DFT (LDA) run on rhombohedral ordered InP0.25Sb0.75 (R3m), -0.75% uniaxial strain along [0001] finished: density of states within about 0.2 eV of the Fermi level = 0.054 states/eV per atom
LDA (VWN) run on tetragonal Ti2Co (I4/mcm) finished: density of states within about 0.2 eV of the Fermi level = 1.312 states/eV per atom
SCAN run on trigonal TaNbVN3 (P3m1), +0.5% biaxial strain in the (0001) plane finished: density of states within about 0.2 eV of the Fermi level = 0.094 states/eV per atom
HSE06+D3(BJ) run on orthorhombic tantalum dioxide (Fmm2) finished: density of states within about 0.2 eV of the Fermi level = 0.364 states/eV per atom, mean Fermi velocity = 3.326 10⁵ m/s
MS2 run on hexagonal Ni2AgCu2In (P-6m2) finished: density of states within about 0.2 eV of the Fermi level = 0.535 states/eV per atom
DFT (r2SCAN) run on delta-Sb2Te, +3% shear strain between [11-20] and [1-100] finished: density of states within about 0.2 eV of the Fermi level = 0.078 states/eV per atom
rev-vdW-DF2 run on Si2Se3 (P-31m) finished: density of states within about 0.2 eV of the Fermi level = 0.379 states/eV per atom, shear modulus (Hill average) = 16.97 GPa, Young's modulus (Hill average) = 44.12 GPa, elastic constant C11 = 102.4 GPa, elastic constant C12 = 34.42 GPa, elastic constant C13 = 14.57 GPa
v2-sregTM run on orthorhombic Ti3Nb2Ru3 (Cmmm), +3% shear strain between [010] and [100] finished: density of states within about 0.2 eV of the Fermi level = 0.733 states/eV per atom
LAK run on trigonal NbWCN (P3m1) finished: density of states within about 0.2 eV of the Fermi level = 0.438 states/eV per atom
r2SCAN+rVV10 run on WSnS4 (Cm) finished: density of states within about 0.2 eV of the Fermi level = 0.255 states/eV per atom
revTPSS run on Sr2PdLiAs2 (P-6m2) finished: density of states within about 0.2 eV of the Fermi level = 0.505 states/eV per atom
SCAN run on SnPtS2Te2 (P2/m), +1.2% biaxial strain in the (001) plane finished: density of states within about 0.2 eV of the Fermi level = 0.140 states/eV per atom